DFT results

Ti₅MoAl₂ [I4/mmm, no. 139] / DFT-r2SCAN / bulk modulus 129 GPa
NiFeSnO₄ [Imma, no. 74] / r2SCAN+U / splitting between the top valence band and the next same-spin band 0.00 eV
BaNiIrZn [R3m, no. 160] / DFT-r2SCAN / Zn 3d orbital occupancy per atom 10 / barycentre of the filled part of the Zn 3d band referenced to the Fermi energy -7.47 eV
Sr₂Ni₅Si₄ [C2/m, no. 12] / DFT-r2SCAN / elastic constant C11 157 GPa / elastic constant C12 -3.4 GPa / elastic constant C13 49.9 GPa / elastic constant C22 169 GPa / elastic constant C23 62.9 GPa / elastic constant C33 126 GPa
Fe₅Ni₃ [Cmmm, no. 65] / DFT-r2SCAN (remark: metallic, and in good metals electrons carry most of the heat) / ratio of bulk modulus to shear modulus 2.35 / vl 5.85 km s⁻¹ / transverse elastic wave velocity vt 3.05 km s⁻¹ / vm 3.41 km s⁻¹ / ΘD 451 K / glass limit of κ_lat 1.3 W/mK
KAgZrTeSe₂ [P2₁/m, no. 11] / r2SCAN+rVV10 / E_form -1.19 eV atom⁻¹
Nb₆IrSb [Pm3̄, no. 200] / DFT-r2SCAN / imaginary part of the dielectric constant due to interband transitions at 0.5 eV 108 / imaginary part of the dielectric constant due to interband transitions at 0.75 eV 62 / imaginary part of the dielectric constant due to interband transitions at 1 eV 44 / imaginary part of the dielectric constant due to interband transitions at 1.25 eV 50 / imaginary part of the dielectric constant due to interband transitions at 1.5 eV 59 / imaginary part of the dielectric constant due to interband transitions at 2 eV 34
CsSr2Br5 [Immm] / r2SCAN+rVV10 / elastic shear modulus 10.9 GPa / Young's modulus E 28.1 GPa / Poisson coefficient 0.29 / ρ_calc 4.14 g/cc / modulus of hydrostatic compression 21.6 GPa / A^U 0.45
Cs₂Zn₂S₃ [C2/m, no. 12] / DFT-HSE06 / calculated band gap 3.04 eV
InBi2 [P21/m] / r2SCAN+rVV10 / unscreened intraband plasma energy 4.42 eV / unscreened plasma energy (minimum over polarisation directions) 3.26 eV / energy of the lowest plasmon mode 12.02 eV / plasmonic figure of merit −ε′/ε″ at 633 nm 0.25 / percentage of solar radiation absorbed by an opaque slab 33 % / luminous transmittance of a 10 nm thick film 16 %
CrVO4 [P21] / r2SCAN+U / V–O nearest-neighbor distance 1.72 Å / Cr–O nearest-neighbor distance 1.94 Å
LaBiO₃ [R3c, no. 161] / DFT-r2SCAN / Bi 6p orbital occupancy per atom 1.4 / occupied Bi 6p band center relative to the valence band maximum -3.14 eV / O 2p orbital occupancy per atom 4.9 / occupied O 2p band center relative to the valence band maximum -1.84 eV